Calculations on cesium nitrite (CsNO2) [No. 38] with r2SCAN+rVV10 yield a calculated electronic band gap of 2.71 eV.
Calculations on LaBr4O2(ClO2) [No. 7] with hybrid DFT (HSE06) yield a calculated electronic band gap of 2.66 eV.